Calculated properties

TiW₂Mo₄Al [R3̄m, No. 166] by vdW-DF-C09 → D(E) averaged from about 0.4 eV below to about 0.4 eV above E_F 0.800 states/eV per atom
HfNbTi3C5 [R3m], Ta substituting for Ti (site 3 of 3), 1 in 12 by r2SCAN+SOC → D(E) averaged from about 0.4 eV below to about 0.4 eV above E_F 0.224 states/eV per atom